Simulation summary

| Compound | Space group | System | Theory | Remark | Result |
|---|---|---|---|---|---|
| cubic Au | Fm-3m, no. 225 | unsupported 1.19-nm-thick nanosheet with (111) faces, made, 5 monolayers, 300 K, transport along [1-21] | DFT-r2SCAN | not checked against measurements | ballistic Landauer conductance per width 13.2 G₀/nm; conductance per unit cross-section in the ballistic limit 0.861 ×10¹⁵ S/m²; ratio of ballistic conductance per cross-sectional area to that of the bulk 0.995; σ/σ_bulk (same constant τ) 0.995 |
| cubic Rh | Fm-3m, no. 225 | unsupported 0.66-nm-thick nanosheet with (111) faces, made, 3 layers of atoms, upper face decorated with ordered chlorine adatoms (8 nm⁻²), J ∥ [10-1], T = 300 K | PBEsol on rescaled r2SCAN geometries | not checked against measurements; the adsorbed atoms are so close that they probably repel and overlap | ballistic Landauer conductance per width 13.5 G₀/nm; conductance per unit cross-section in the ballistic limit 1.60 ×10¹⁵ S/m²; ratio of ballistic conductance per cross-sectional area to that of the bulk 0.687; σ/σ_bulk (same constant τ) 0.443; ballistic conductance relative to the clean film along the same crystal direction 0.756 |